Calculated properties

reduced-density amorphous InGaZnO4 (ρ = 5.24 g cm⁻³), O atom (bonded to 3 In; 3.97 Å from the defect) at interstitial H (charge -1; as a hydroxyl; nearest metals Zn at 2.4 Å, In at 2.6 Å, In at 3.0 Å, Ga at 3.2 Å and Ga at 3.2 Å) by r2SCAN (remark: such values missed their lab check; a learned potential made the glass; metals trap two of the electrons, and in HSE06 such forms are almost never as stable as charge +1; includes a lasting rearrangement of the glass) -> ¹⁷O quadrupole coupling constant (C_Q) 5.52 MHz, ηQ 0.16